Within WC, Ga2Ti3 [No. 166] is found to have a magnetic moment of 0.2 μB/atom.